DFT results

Formula; System; Theory; Minimum Pd-Ru distance from the solute [Å]; Bader charge of solute Pd [e]; V_Vor(Pd solute) [Å^3]
Pd-doped (11-21)[1-100] symmetric tilt GB in hcp Ru; most stable site, solute coverage of 1 atom per 0.84 nm²; r2SCAN meta-GGA; 2.57; -0.29; 14.2